Simulation summary

Formula & Space group & System & Theory & Remark & Result \\
\hline
In$_{7}$As$_{5}$Sb$_{2}$ & #71 & neutral V$_\text{In}$ center (site 3 of 4), 28-atom cell, from the pure elements & HSE06 & doubtful: it includes the strain energy of another functional's geometry & defect formation enthalpy ΔH$_{f}$ 1.78 eV \\
Li$_{2}$InAlSe$_{4}$ (lithium indium aluminum selenide) & #121 & neutral Al$_\text{Li}$ center, 40-atom cell, from the pure elements & HSE06 & doubtful: it includes the strain energy of another functional's geometry & defect formation enthalpy ΔH$_{f}$ 3.37 eV \\
Mg$_{8}$LaSb$_{6}$ (magnesium lanthanum antimonide) & #148 & (10-11)-oriented surface, 13.3 Å film & r²SCAN+SOC & - & work function Φ 3.84 eV \\
Y-Pt-In compound Y$_{2}$Pt$_{2}$In$_{3}$ & #12 & (100)-oriented surface, 9.5 Å film & MVS & - & DOS within ~0.2 eV of E$_{F}$ 0.598 states/eV per atom \\
In6AsSb5 & Amm2 & neutral Sb-on-In antisite (site 2 of 4), 24-atom cell & PBEsol & doubtful & DOS within ~0.4 eV of E$_{F}$ 0.370 states/eV per atom \\
Mn$_{2}$VPO$_{7}$ & #8 & Fe$_\text{Mn}$ center, 1 in 8 & r2SCAN & - & substitution energy 1.68 eV \\
PtBr$_{2}$I$_{2}$ & #65 & Te$_\text{I}$ center, 1 in 10 & ωB97X & - & cell spin magnetic moment 1 Bohr magnetons; largest atomic spin magnetic moment 0.678 Bohr magnetons \\
YAl$_{2}$InN$_{4}$ (yttrium aluminum indium nitride) & #10 & - & r²SCAN+rVV10 & - & average volume per atom 10.8 Å^3/atom \\